Simulation summary

Compound & Symmetry & Functional & ΔH_f [eV/atom] \\
\hline
V2OS3 & P21/m & r2SCAN+rVV10 & -1.4 \\